Computed values

* monoclinic FeV2O6 (No. 15): Meep, on r2SCAN+U with the gap of HSE06 wire grid polarizer contrast ratio at 193 nm 24.7 dB, TM transmittance of the wire-grid polarizer at 193 nm 29 %